We ran r2SCAN on a (110)-oriented Pd₇Nb surface in C2/m, monoclinic and found that its work function is 4.70 eV.
When AgGdTe₂ in P4̄2₁m, tetragonal (temperature: 300, mass of: Ag, mass: 197.0) is calculated with Boltzmann equation in r2SCAN+rVV10, with Ag's mass set to 197 (remark: without scattering by spins), the κl,avg (300 K, BTE, r2SCAN, mass of one element modified) is 0.89 W/mK, the largest eigenvalue of κ_lat (r2SCAN, phonon BTE, T = 300 K, one element's mass altered) is 0.92 W/mK, the minimum over directions of the lattice thermal conductivity κl at 300 K from r2SCAN Boltzmann transport with mass substitution on one element is 0.82 W/mK, the lattice thermal conductivity anisotropy κ_max/κ_min at 300 K with one element's mass changed (BTE, r2SCAN) is 1.12, the κ_lat (avg., isotopically pure, 300 K, r2SCAN-BTE, mass of one element modified) is 0.89 W/mK and the κph,a (300 K, r2SCAN BTE, modified mass for one atomic species) is 0.92 W/mK.
We ran r2SCAN on the (100) surface of Pd3Cu13 in P4/mmm and found that its surface formation energy is 1.74 J m⁻².
We ran r2SCAN with independent particles and HSE06's gap, where absorption reaches 1 per μm on Sn₃SrS₄ in Pm, monoclinic and found that its photon energy at α = 1 × 10⁴ cm⁻¹ is 1.17 eV.
We ran r2SCAN on a (013)-oriented MgYbGe surface in Pnma, orthorhombic and found that its work function is 3.41 eV.
We ran G0W0 from r2SCAN, with spin-orbit coupling where it matters, averaged at 300 K, over all directions on SnCaN₂ in Pna2₁, orthorhombic and found that its G0W0 avg. electron mass m* is 0.258 m₀.
When Cs2Cu2Sb2Se5 in P-1 is calculated with HSE06, the computed smallest direct gap is 1.68 eV.
When BaSnI4 in P2/c is calculated with phonons at Γ and the response to a field (r2SCAN), the AMSET input static dielectric constant ε0 is 14.4 and the effective energy of the polar optical phonons is 14 meV.
When ZnCu₂GeTe₂S₂ in P2₁2₁2, orthorhombic is calculated with r2SCAN+rVV10 with independent particles and HSE06's gap, at long wavelengths, the zero-frequency birefringence at the independent-particle level is 0.310 and the zero-frequency IPA refractive index n(0) is 3.19.
We ran HSE06 on MgAlO₄B in Ccc2, orthorhombic and found that its κph at 300 K along the most thermally conductive direction, from the BTE at the HSE06 level is 1.76 W/mK.
We ran HSE06 on Zn₃SeS₂ in Cc, monoclinic and found that its computed smallest direct gap is 2.99 eV and its computed fundamental gap including spin–orbit effects is 2.92 eV.
We ran r2SCAN on Hf₄BN₃ in C2/m, monoclinic and found that its mean atomic volume is 12.2 A^3/atom.